GGA-PBE run on Cd2CaBaO4 (P4/mmm, tetragonal), using the SrCaCd2O4 cell parameters finished: density of states within about 0.2 eV of the Fermi level = 0.097 states/eV per atom
GGA-PBE run on CoMn3 (P4/mmm, tetragonal) (remark: doubtful) finished: density of states within about 0.2 eV of the Fermi level = 0.938 states/eV per atom, mean Fermi velocity = 2.170 10⁵ m/s, spin polarisation near the Fermi level = 69.26 %, largest spin moment on one atom = 2.786 μB
r²SCAN run on NiPd (R-3m) finished: density of states within about 0.2 eV of the Fermi level = 0.511 states/eV per atom, mean Fermi velocity = 5.300 10⁵ m/s, spin polarisation near the Fermi level = -43.56 %, largest spin moment on one atom = 1.041 μB
GGA-PBEsol run on Ga2NP (R3m, rhombohedral), -2.4% uniaxial strain parallel to [0001] finished: density of states within about 0.2 eV of the Fermi level = 0.065 states/eV per atom, energy relative to the unstrained cell = 6.412 meV/atom, uniaxial stress, positive in tension = -5.496 GPa